{"formula": "amorphous Si40O70 cell representing SiOₓ at x = 1.75", "case": "one HF molecule, at one cell's lowest site, centred 2.61 Å from the nearest atom of the undisturbed glass, closest contact H to O 1.67 Å", "xc": "rev-vdW-DF2 on r2SCAN+rVV10 geometries", "remark": "not checked against measurements; the glass is a bond-switching model", "solution energy E_sol (gas-phase reference, negative = bound) [eV]": -0.57}
{"formula": "Ti2N", "sg": "P42/mnm", "case": "P trapped at a vacancy of Ti, P next to 5 Ti and 1 N, host N displaced off the lattice sites, including the vacancy's formation, P taken from PH3 with release of H2, removed Ti referred to the pure element", "xc": "PBEsol on rescaled r2SCAN geometries", "remark": "not checked against measurements", "solution energy without ZPE correction [eV]": 3.23, "ZPE-corrected solution energy (ZPE from r2SCAN) [eV]": 3.06}
{"formula": "tetragonal Ta4N5", "sg": "I4/m", "case": "bound B–vacancy pair, with the vacancy on the N site,, the lowest of the inequivalent N sites, B next to 5 Ta, including the vacancy's formation, B taken from B2H6 with release of H2, removed N referred to the pure element", "xc": "PBEsol on rescaled r2SCAN geometries", "remark": "not checked against measurements", "solution energy without ZPE correction [eV]": 2.61, "ZPE-corrected solution energy (ZPE from r2SCAN) [eV]": 2.31}
{"formula": "tetragonal Ti2CN", "sg": "I41/amd", "case": "Os_Ti center, an ordered alloy", "xc": "RPBE on r2SCAN geometries", "remark": "not checked against measurements", "dissolution energy of Os with elemental bulk Os and Ti as reference states [eV]": 4.39}